Calculated properties

| Formula | Case | Method | ⟨dNN⟩ [Å] | Shortest bond length from B to its first coordination sphere [Å] | First-shell B bond distance (max.) [Å] |
|---|---|---|---|---|---|
| hexagonal tantalum diboride | +5.4% [1-100]/[0001] shear strain | DFT (PBEsol) | 1.972 | 1.779 | 1.783 |